NaHgSbO4 in No. 82 was studied in MACE-MPA-0 (machine-learned potential) (remark: doubtful: it relaxed to a cell whose proportions differ from the given one's by over 8%), where its second-order elastic constant C44 equals 9.39 GPa, its polycrystalline Poisson's ratio ν (Hill average) equals 0.399, its polycrystalline longitudinal sound velocity equals 2.821 km/s, its polycrystalline transverse sound velocity equals 1.155 km/s and its θD from elastic constants equals 144.5 K.